DFT results

| formula | space group | theory | calculated energy gap [eV] |
|---|---|---|---|
| Sc8CSe4S3 | R-3m | HSE06 | 0.00 |
| Bi2ScIrO8 | Cmmm | HSE06 | 0.00 |